formula & space group & case & theory & remark & result \\
\hline
Pb7S3Se4 & #8 & - & DFT-PBEsol & - & calculated gap between filled and empty levels 0.160 eV; calculated widest gap near the Fermi level 0.333 eV \\
HgCd3Te4 & #115 & Se atom occupying a Te lattice site (next to 2 Cd and 2 Hg), with 25% selenium & DFT (LDA) & - & calculated gap between filled and empty levels 0.000 eV \\
GaB4As5 & #8 & Zn atom occupying a Ga lattice site, site fraction 1/5 & PBEsol+D3(BJ) & doubtful: the moment doesn't fit the electron count, so bands are partly filled on this k-mesh & calculated gap between filled and empty levels 0.000 eV \\
gunningite (H2ZnSO5) & - & neutral S vacancy, supercell of 36 atoms & hybrid DFT (HSE06) & - & calculated gap between filled and empty levels 2.922 eV; net spin moment of the cell 6 μB; largest spin moment on one atom 1.328 μB \\
Nb5TaAs2P4 & #1 & - & rev-vdW-DF2 & - & calculated gap between filled and empty levels 0.000 eV \\
BaCoTaO5 & C2/c & neutral H interstitial, 32-atom cell & HLE16 & - & calculated gap between filled and empty levels 0.087 eV \\
Zn6HgS5Se2 & #160 & - & vdW-DF3-opt1 & - & calculated gap between filled and empty levels 0.130 eV \\
NiCN2 (nickel carbodiimide) & #63 & P atom occupying a N lattice site, site fraction 1/16 & DFT (r2SCAN) & - & calculated gap between filled and empty levels 0.945 eV \\
Cu2Sc6O & #14 & Fe atom occupying a Cu lattice site, site fraction 1/8 & hybrid DFT (HSE06) & - & calculated gap between filled and empty levels 0.000 eV \\
YScO2 & R-3m & - & hybrid DFT (HSE06) & - & calculated gap between filled and empty levels 0.019 eV \\
RbKSe5 & Cm & neutral Rb interstitial, 28-atom cell & hybrid DFT (HSE06) & - & calculated gap between filled and empty levels 0.000 eV \\
GeS2 (germanium disulfide) & #122 & Na atom occupying a Ge lattice site, site fraction 1/10 & DFT (LDA) & - & calculated gap between filled and empty levels 0.219 eV \\
Sr2KRbI6 & #146 & Te atom occupying an I lattice site (site 1 of 2), site fraction 1/18 & DD-RSH-CAM & - & calculated gap between filled and empty levels 3.001 eV; net spin moment of the cell 1 μB; largest spin moment on one atom 0.606 μB \\
Zn4IrY & #216 & neutral antisite Zn on the Ir sublattice, supercell of 24 atoms & hybrid DFT (HSE06) & - & calculated gap between filled and empty levels 0.000 eV \\
VPO5 (vanadyl phosphate) & - & neutral vanadium vacancy in a sheet, supercell of 28 atoms & DFT (LDA) & - & calculated gap between filled and empty levels 0.156 eV \\
Ag2HgO4 & I41/a & neutral Ag vacancy, 28-atom cell & hybrid DFT (HSE06) & - & calculated gap between filled and empty levels 0.749 eV; net spin moment of the cell 3 μB; largest spin moment on one atom 0.625 μB \\
Pb3SrTe4 & #65 & neutral Sr vacancy, supercell of 32 atoms & r²SCANh & - & calculated gap between filled and empty levels 0.000 eV \\
Sr2SnO4 (strontium orthostannate) & #64 & vanadium atom occupying a Sr lattice site, with 8.33% vanadium & DD-PBE0 & - & calculated gap between filled and empty levels 3.139 eV; net spin moment of the cell 3 μB; largest spin moment on one atom 2.252 μB \\
InBiO4 & P2/c & - & r²SCAN50 & - & calculated gap between filled and empty levels 4.087 eV \\
W2InCuO8 & #3 & N atom occupying an O lattice site (site 3 of 4), site fraction 1/16 & DFT (r2SCAN) & - & calculated gap between filled and empty levels 0.000 eV \\
Ga4Al4N7P & Cm & neutral Ga-on-Al antisite (site 4 of 4), 32-atom cell & DFT-PBEsol & - & calculated gap between filled and empty levels 0.000 eV \\
In4As3Sb & #25 & Pb atom occupying an In lattice site (next to 4 As), site fraction 1/16 & DFT (r2SCAN) & - & calculated gap between filled and empty levels 0.000 eV \\
ZnHg2CdS4 & #121 & Sb atom occupying a S lattice site, site fraction 1/16 & DD-PBE0 & - & calculated gap between filled and empty levels 0.000 eV; largest spin moment on one atom 0.242 μB \\
SnInI3 & #148 & neutral Sn vacancy, supercell of 30 atoms & DD-r²SCANH & - & calculated gap between filled and empty levels 1.506 eV \\
Ga2In2P3As & #6 & neutral antisite Ga on the P sublattice (site 3 of 6), supercell of 32 atoms & vdW-DF-C09 & - & calculated gap between filled and empty levels 0.000 eV \\
Sn3HfS2Se6 & #6 & I atom occupying a S lattice site (next to 1 Hf and 2 Sn), site fraction 1/4 & HSE06+D3(BJ) & - & calculated gap between filled and empty levels 0.000 eV \\
Pb7SeTe6 & I4/mmm & neutral Pb-on-Te antisite (site 2 of 3), 28-atom cell & HLE16 & - & calculated gap between filled and empty levels 0.000 eV \\
Zn3Cd5S6Te2 & #160 & Hg atom occupying a Cd lattice site (site 5 of 5), site fraction 1/15 & DFT (LDA) & - & calculated gap between filled and empty levels 0.000 eV \\
GaIn2As3 & #6 & C atom occupying an As lattice site (site 3 of 6), site fraction 1/12 & DFT-PBEsol & - & calculated gap between filled and empty levels 0.000 eV \\
PdGeS3 & - & In atom occupying a Pd lattice site in a sheet, site fraction 1/4 & DFT (r2SCAN) & - & calculated gap between filled and empty levels 0.000 eV \\
zinc-blende indium antimonide & - & neutral In vacancy, supercell of 32 atoms & DFT (r2SCAN) & - & calculated gap between filled and empty levels 0.000 eV \\
Hg5SSeTe3 & #8 & - & vdW-DF-C09 & - & calculated gap between filled and empty levels 0.000 eV \\